When a neutral Te-on-Cd antisite (Te_Cd) (next to 1 Se and 3 Te) in Cd2Mg2Se3Te in R3m, No. 160 (32-atom simulation cell) is calculated with hybrid DFT (HSE06), the calculated maximum bandgap in the neighbourhood of the Fermi energy is 1.238 eV and the calculated E_LUMO − E_HOMO is 1.238 eV.
We ran DFT (r2SCAN) on Zn2CuAg(100) surface in I-4m2, No. 119 (d_slab = 3.7 Å) and found that its mean nearest-neighbour distance is 2.551 Å, its z_max − z_min of the slab's atomic positions is 2.272 Å and its min. internuclear distance is 2.453 Å.
When Zn2Ca3Ge4 in C2/m, No. 12 is calculated with DFT-PBEsol, the mean atomic volume is 20.6 Å3/atom.
We ran DFT-PBEsol on a (100) slab of NiCo2W (~9 Å thick ({110} of the parent tetragonal lattice), outermost Co replaced by Pt) and found that its density of states within about 0.2 eV of the Fermi energy is 1.129 states/eV per atom.